{"compound": "amorphous Al2O3 with 7.2 OH per nm²", "system": "reaction O-H* + Hf(MeCp)2Me(OMe) → O-Hf(MeCp)2(OMe)* + CH4 (Hf(MeCp)2Me(OMe) = methoxo(methyl)bis(methylcyclopentadienyl)hafnium), 2.22 nm² cell", "method": "HSE06-D3(BJ)//r2SCAN+rVV10", "remark": "r2SCAN+rVV10 missed its lab check on barriers; one patch of a glass that a learned potential made; the slab has a lower form", "transition-state energy (relative to the separated reactants) [eV]": -0.80}
{"compound": "amorphous SiO2 structure of typical density obtained via bond-switching moves", "system": "reaction Si-O + HF → Si-F + H-O of one molecule with one Si-O bond, scission of a representative 1.62 Å bond, with 4 O around the attacked silicon and 2 Si subtending 157° at the leaving oxygen", "method": "rev-vdW-DF2 on r2SCAN+rVV10 geometries", "remark": "barely checked against measurements; the glass is a bond-switching model; probably about 0.2 eV too low, to judge by coupled cluster on molecules", "transition-state energy (relative to the free gas and the empty glass) [eV]": 1.23, "activation barrier (from the molecule's lowest state beside the bond) [eV]": 1.48}
{"compound": "clean tungsten (110) surface", "system": "reaction Mo(PhEt)2 → C16H19Mo* + H* (by C-H scission; Mo(PhEt)2 = bis(ethylbenzene)molybdenum) at a full inhibitor layer of acetylacetone (enol) (bound by Hacac → C5H7O2* + ½ H2; 2.7 per nm²), 1.48 nm² supercell", "method": "optB88-vdW//r2SCAN+rVV10", "remark": "not checked against measurements; an unconfirmed saddle", "transition-state energy (relative to the separated reactants) [eV]": 0.95, "activation barrier (from the adsorbed state) [eV]": 1.89, "shift of the transition-state energy by the inhibitor (inhibited less uninhibited surface, each at its best site) [eV]": 3.84}
{"compound": "clean molybdenum (110) surface", "system": "reaction TaCl5 → TaCl4* + Cl* at a full inhibitor layer of aniline (bound by aniline → C6H6N* + ½ H2; 2.6 per nm²), less one molecule per cell,, 1.54 nm² supercell", "method": "r2SCAN+rVV10", "remark": "not checked against measurements", "transition-state energy (relative to the separated reactants) [eV]": -3.15, "activation barrier (from the adsorbed state) [eV]": 0.73, "reaction energy (from the separated reactants to the adsorbed products) [eV]": -3.45}
{"compound": "a-HfO2 (6.7 OH/nm²)", "system": "reaction [CH3O3S]* + Hf(NMe2)4 → NMe2* + [CH3O3S]Hf(NMe2)3* (Hf(NMe2)4 = tetrakis(dimethylamido)hafnium) at a full inhibitor layer of methanesulfonic acid (bound by MeSO3H + OH* → CH3SO3* + H2O; 4.2 per nm²), 1.19 nm² supercell", "method": "optB88-vdW//r2SCAN+rVV10", "remark": "not checked against measurements; from a constrained structure, not a true saddle; one patch of a glass that a learned potential made; the constraint may raise the top", "transition-state energy (relative to the separated reactants) [eV]": 0.83, "activation barrier (from the adsorbed state) [eV]": 1.89}
{"compound": "clean ruthenium (0001) surface", "system": "reaction Ru(EtCp)(dmpd) → C14H19Ru* + H* (by C-H scission; Ru(EtCp)(dmpd) = (2,4-dimethylpentadienyl)(ethylcyclopentadienyl)ruthenium) at a full inhibitor layer of butylphosphonic acid (bound by BuPO3H2 → PC4H10O3* + ½ H2; 5.7 per nm²), 1.57 nm² supercell", "method": "optB88-vdW//r2SCAN+rVV10", "remark": "not checked against measurements; a surface atom is drawn up, over an unknown barrier; from a constrained structure, not a true saddle; the reference layer relaxed to a lower form", "transition-state energy (relative to the separated reactants) [eV]": 6.83, "activation barrier (from the adsorbed state) [eV]": 7.62, "shift of the transition-state energy by the inhibitor (inhibited less uninhibited surface, each at its best site) [eV]": 7.88}
{"compound": "clean cobalt (0001) surface", "system": "reaction Ru(tmm)(CO)3 → C7H5O3Ru* + H* (by C-H scission; Ru(tmm)(CO)3 = tricarbonyl(trimethylenemethane)ruthenium), 0.84 nm² supercell", "method": "RPBE//r2SCAN+rVV10", "remark": "r2SCAN+rVV10 missed its lab check on barriers", "transition-state energy (relative to the separated reactants) [eV]": 0.50}
{"compound": "amorphous Si3N4 film surface with NH2 and NH site densities of 4.3 and 4.3 nm⁻², respectively", "system": "reaction N-H* + MoO2Cl2 → N-MoO2Cl* + HCl at a full inhibitor layer of pivalic acid (bound by tBuCOOH + NH2* → C5H9O2* + NH3; 3.4 per nm²), 1.16 nm² supercell", "method": "r2SCAN+rVV10", "remark": "not checked against measurements; from a constrained structure, not a true saddle; its edge-sharing tetrahedra may be unusually reactive; one patch of a glass that a learned potential made; the slab has a lower form", "transition-state energy (relative to the separated reactants) [eV]": 2.94, "activation barrier (from the adsorbed state) [eV]": 3.28}